crystal & system & theory & remark & core-level Sn 3d5/2 binding-energy shift (relative to Sn bonded to 4 Br in gaseous SnBr4) [eV] & final-state (screening) part of the Sn 3d5/2 shift (relative to Sn bonded to 4 Br in gaseous SnBr4) [eV] \\
\hline
hydroxylated wurtzite ZnO(0001), with 5.6 bridging OH per nm² & Sn atom (in Br3Sn; bonded to 3 Br, and to 2 O of the surface) of the adsorbed product of the step O-H* + SnBr4 → O-SnBr3* + HBr, coverage 0.92 per nm² & r2SCAN ΔSCF on r2SCAN+rVV10 geometries & not checked against measurements; the slab has an unscreened polarization field; the product may have lower forms; less sure, as electrons probably drifted into a level that the hole pulls down & -4.31 & -1.18 \\